{"compound": "tetragonal IrO₂", "space_group": "P4₂/mnm, tetragonal", "system": "point defect Ru_{Ir}, 1/8 substitution", "method": "hybrid DFT (HSE06)", "ΔE_sub [eV]": -0.8}